Computed values

1. initially bare InP(110), after adsorbing 4.1 N per nm², 1.47 nm² cell: RPBE//r2SCAN+rVV10 (remark: a rebuilt layer, which a real surface needn't reach; r2SCAN+rVV10 missed its lab check on level shifts) shift of the vacuum level from the unmodified surface (against the potential deep in the slab) -0.17 eV
2. GaN(10-10), with one OH on each top Ga and one H on each top N, after replacing 1.0 OH per nm² by Br, 0.99 nm² cell: RPBE//r2SCAN+rVV10 shift of the vacuum level from the unmodified surface (against the potential deep in the slab) 0.27 eV
3. a rearranged form of α-cristobalite SiO2(101) with NH2, after adsorbing 2.5 HF per nm², 1.63 nm² cell: RPBE//r2SCAN+rVV10 (remark: the surface is metastable, as it has a lower form) shift of the vacuum level from the unmodified surface (against the potential deep in the slab) 0.85 eV
4. hydroxylated (010) face of beta-Ga2O3, bearing 5.8 terminal and 5.8 bridging OH per square nanometer, onto which 4.4 HF per square nanometer have been adsorbed, periodic surface cell, 1.37 nm² in area: RPBE//r2SCAN+rVV10 (remark: a lower structure may exist; the starting surface has a lower form) shift of the vacuum level from the unmodified surface (against the potential deep in the slab) 0.09 eV
5. clean bixbyite Y2O3(111) with 6.2 O/nm² exchanged for S, periodic surface cell, 1.94 nm² in area: HSE06//r2SCAN+rVV10 (remark: a rebuilt layer, which a real surface needn't reach) shift of the vacuum level from the unmodified surface (against the potential deep in the slab) 2.13 eV
6. (11-20) face of 4H-SiC, initially bare, after uptake of 1.9 H per square nanometre, periodic surface cell, 1.07 nm² in area: r2SCAN+rVV10 (remark: this method missed its lab check on level shifts) shift of the vacuum level from the unmodified surface (against the potential deep in the slab) -0.16 eV
7. hydroxylated MgO(111) surface (13.1 bridging OH per nm²) after substitution of 6.6 OH per nm² with Br, periodic surface cell, 0.92 nm² in area: HSE06//r2SCAN+rVV10 (remark: a rebuilt layer, which a real surface needn't reach) shift of the vacuum level from the unmodified surface (against the potential deep in the slab) 4.54 eV
8. AlN(0001), with OH on three in four of the top Al atoms and H2O on the rest, after adsorbing 6.0 HCl per nm², 1.00 nm² cell: HSE06//r2SCAN+rVV10 (remark: a rebuilt layer, which a real surface needn't reach; the polar slab has an unscreened field; the starting surface has a lower form) shift of the vacuum level from the unmodified surface (against the potential deep in the slab) 1.28 eV
9. anatase TiO2(101) fluorinated to 5.2 terminal and 5.2 bridging F per nm², following replacement of 0.9 O per nm² with 2 F apiece, periodic surface cell, 1.16 nm² in area: r2SCAN+rVV10 (remark: a rebuilt layer, which a real surface needn't reach) shift of the vacuum level from the unmodified surface (against the potential deep in the slab) -0.28 eV
10. HF/α-MoO3(010) adsorption system (10.8 molecules nm⁻², initially clean surface), periodic surface cell, 1.29 nm² in area: RPBE//r2SCAN+rVV10 (remark: a rebuilt layer, which a real surface needn't reach; the slab may be too thin) shift of the vacuum level from the unmodified surface (against the potential deep in the slab) -0.68 eV
11. amorphous Al2O3 with 9.9 S-for-O substitutions per nm² on its originally clean surface, periodic surface cell, 1.11 nm² in area: r2SCAN+rVV10 (remark: a rebuilt layer, which a real surface needn't reach; one patch of a glass that a learned potential made; the slab may be too thin) shift of the vacuum level from the unmodified surface (against the potential deep in the slab) 1.90 eV
12. pristine hexagonal-phase La2O3(0001) slab after HF adsorption at 3.3 per nm², periodic surface cell, 1.20 nm² in area: RPBE//r2SCAN+rVV10 (remark: a rebuilt layer, which a real surface needn't reach) shift of the vacuum level from the unmodified surface (against the potential deep in the slab) -1.15 eV
13. initially clean monoclinic WO3(001) with 1.8 × 10¹⁴ O atoms per cm² replaced, each by 2 F atoms, periodic surface cell, 1.08 nm² in area: HSE06//r2SCAN+rVV10 shift of the vacuum level from the unmodified surface (against the potential deep in the slab) 0.74 eV
14. tetragonal SrTiO3(001), SrO-ended, hydroxylated and restructured, bearing OH bridged between two Sr as well as lattice OH, with 1.7 OH nm⁻² replaced by Br, periodic surface cell, 1.21 nm² in area: HSE06//r2SCAN+rVV10 shift of the vacuum level from the unmodified surface (against the potential deep in the slab) 1.63 eV
15. rutile-type SnO2(110) slab with 0.8 HF per nm² adsorbed on its originally bare surface, periodic surface cell, 1.29 nm² in area: RPBE//r2SCAN+rVV10 (remark: sensitive to the slab's thickness) shift of the vacuum level from the unmodified surface (against the potential deep in the slab) 0.05 eV
16. initially bare diamond(100), with symmetric dimers (2×1), after adsorbing 4.0 HF per nm², periodic surface cell, 1.01 nm² in area: r2SCAN+rVV10 (remark: r2SCAN+rVV10's magnetism here may be an artefact; this method missed its lab check on level shifts) shift of the vacuum level from the unmodified surface (against the potential deep in the slab) -0.17 eV
17. Si(100)-(2×1), with one Br on each dimer atom, after replacing 6.8 Br per nm² by F, 1.18 nm² cell: r2SCAN+rVV10 (remark: this method missed its lab check on level shifts) shift of the vacuum level from the unmodified surface (against the potential deep in the slab) 0.76 eV
18. initially bare (110) surface of rutile GeO2 after exchanging 8.4 oxygen atoms per square nanometer for 2 fluorine atoms apiece, periodic surface cell, 1.07 nm² in area: HSE06//r2SCAN+rVV10 (remark: sensitive to the slab's thickness) shift of the vacuum level from the unmodified surface (against the potential deep in the slab) 1.44 eV
19. Ge(111), with one H on each top Ge atom, after adsorbing 21.7 O per nm², 1.25 nm² cell: HSE06//r2SCAN+rVV10 (remark: a rebuilt layer, which a real surface needn't reach; r2SCAN+rVV10 missed its lab check on level shifts) shift of the vacuum level from the unmodified surface (against the potential deep in the slab) 1.60 eV
20. initially bare GaAs(110), after adsorbing 1.5 H per nm², 1.35 nm² cell: rev-vdW-DF2//r2SCAN+rVV10 (remark: r2SCAN+rVV10 missed its lab check on level shifts) shift of the vacuum level from the unmodified surface (against the potential deep in the slab) -0.02 eV
21. reconstructed, initially clean β-Si3N4(0001) surface with 9.3 adsorbed Cl atoms per nm², periodic surface cell, 1.50 nm² in area: HSE06//r2SCAN+rVV10 (remark: a rebuilt layer, which a real surface needn't reach) shift of the vacuum level from the unmodified surface (against the potential deep in the slab) 0.50 eV
22. initially bare Cu2O(111), after adsorbing 0.8 HBr per nm², 1.24 nm² cell: HSE06//r2SCAN+rVV10 (remark: a rebuilt layer, which a real surface needn't reach) shift of the vacuum level from the unmodified surface (against the potential deep in the slab) -0.04 eV
23. Si0.5Ge0.5(100)-(2×1) with one H per dimer atom, after taking up 4.9 HCl per nm², periodic surface cell, 1.23 nm² in area: r2SCAN+rVV10 (remark: a rebuilt layer, which a real surface needn't reach; one random arrangement of the alloy; this method missed its lab check on level shifts) shift of the vacuum level from the unmodified surface (against the potential deep in the slab) 0.52 eV
24. Cl-covered In0.5Ga0.5As(110) at a coverage of 2.7 Cl atoms/nm², starting from the clean surface, periodic surface cell, 1.46 nm² in area: RPBE//r2SCAN+rVV10 (remark: a rebuilt layer, which a real surface needn't reach; r2SCAN+rVV10 missed its lab check on level shifts; the alloy is an ordered stand-in) shift of the vacuum level from the unmodified surface (against the potential deep in the slab) 0.96 eV